SiOₓ (amorphous, x = 1.75, cell formula Si₄₀O₇₀), reaction Si-O + HBr → Si-Br + H-O of one molecule with one Si-O bond, single site chosen for a low-energy product: bond length 1.64 Å, Si under attack with 4 O neighbors, departing O with 2 Si neighbors and a bond angle of 128° / r²SCAN+rVV10 (remark: the glass is a bond-switching model; other bonds change too; a higher saddle may lie on the way) / zero-point correction to the transition-state energy (relative to the free gas and the empty glass) 0.06 eV
amorphous silicon oxycarbide with 9% C and no H (modelled as Si42C10O64), reaction Si-C + HCl → Si-Cl + H-C of one molecule with one Si-C bond, at one 1.88 Å bond picked for a low product, with the attacked Si bonded to 3 O and 1 C, and the leaving C to 4 Si at angles of 108°, 110° and 128° to the bond / r²SCAN+rVV10 (remark: the glass is a bond-switching model; other bonds change too; the highest of 2 saddles) / zero-point correction to the transition-state energy (relative to the free gas and the empty glass) -0.02 eV
BPSG with an atomic ratio B:P:Si = 3:2:14 (modeled as Si₂₈B₆P₄O₇₅), reaction P-O + HBr → P-Br + H-O of one molecule with one P-O bond, P–O scission at a site chosen as representative, 1.56 Å bond, target P bound to 4 O, leaving-group O shared by 1 P and 1 Si with a bridging angle of 143° / r²SCAN+rVV10 (remark: the glass is a bond-switching model; rough, as the saddle's unstable mode wasn't resolved; includes a lasting rearrangement of the glass) / zero-point correction to the transition-state energy (relative to the free gas and the empty glass) 0.11 eV
hydroxylated rutile SnO2(110), with 4.7 terminal OH and 4.7 bridging OH per nm², etch step *Sn + *OH + HBr(g) → *Sn-Br + H2O(g) (HBr turning OH into H2O), 1.29 nm² supercell / r²SCAN+rVV10 (remark: sensitive to the slab's thickness; the saddle covers only a later part of the step) / zero-point correction to the transition-state energy (relative to the separated reactants) 0.14 eV
amorphous La2Si2O7, reaction Si-O + HF → Si-F + H-O of one molecule with one Si-O bond, at one 1.66 Å bond picked as typical, with the attacked Si bonded to 4 O, and the leaving O to 2 Si at an angle of 118° to the bond / r²SCAN+rVV10 (remark: a learned potential made the glass; other bonds change too; the highest of 2 saddles; rough, as the saddle's unstable mode wasn't resolved; the attacked bond doesn't fully break) / zero-point correction to the transition-state energy (relative to the free gas and the empty glass) 0.07 eV
glassy SrTiO₃, reaction Sr-O + NH3 → Sr-NH2 + H-O of one molecule with one Sr-O bond, at one 2.79 Å bond picked as typical, with the attacked Sr bonded to 8 O, and the leaving O to 3 Ti and 2 Sr at angles of 75°, 83°, 88° and 161° to the bond / r²SCAN+rVV10 (remark: a learned potential made the glass; other bonds change too; the attacked bond doesn't fully break) / zero-point correction to the transition-state energy (relative to the free gas and the empty glass) -0.04 eV / zero-point correction to the reaction energy (from the free gas and the empty glass) 0.11 eV
glassy GeSe₂, reaction Ge-Se + NH3 → Ge-NH2 + H-Se of one molecule with one Ge-Se bond, for one 2.37 Å Ge–Se bond chosen for its low-energy transition state, attacked Ge coordinated by 4 Se, leaving Se by 2 Ge, Ge–Se–Ge angle 101° / r²SCAN+rVV10 (remark: a learned potential made the glass; a higher saddle may lie on the way) / zero-point correction to the transition-state energy (relative to the free gas and the empty glass) -0.05 eV
glassy Si₄O₅N₂, reaction Si-O + HBr → Si-Br + H-O of one molecule with one Si-O bond, scission of one 1.62 Å bond chosen for its low-lying transition state, with 2 O and 2 N around the attacked silicon and 2 Si subtending 132° at the leaving oxygen / r²SCAN+rVV10 (remark: a learned potential made the glass; the attacked bond doesn't fully break) / zero-point correction to the transition-state energy (relative to the free gas and the empty glass) 0.09 eV / zero-point correction to the reaction energy (from the free gas and the empty glass) 0.13 eV
amorphous MgSiO3, reaction Si-O + HBr → Si-Br + H-O of one molecule with one Si-O bond, at one 1.64 Å bond picked for a low transition state, with the attacked Si bonded to 4 O, and the leaving O to 2 Si and 1 Mg at angles of 124° and 130° to the bond / r²SCAN+rVV10 (remark: a learned potential made the glass; other bonds change too; rough, as the saddle's unstable mode wasn't resolved) / zero-point correction to the transition-state energy (relative to the free gas and the empty glass) 0.12 eV